Calculated properties

When KCu2As2 (space group I4/mmm) is calculated with r2SCAN+rVV10, the V/N is 18.4 Å³ per atom.
We ran GGA-PBEsol on orthorhombic WCu2Ni (space group Pmmm, No. 47) (remark: without LO-TO splitting) and found that its maximum zone-center phonon frequency (no LO-TO splitting) is 257 cm-1.